Simulation summary

ωB97X-D3(BJ) predicts that gaseous Mo(NCMe)2 (name: bis(acetonitrile)molybdenum) has a θ(N–Mo–N) of 134 degrees.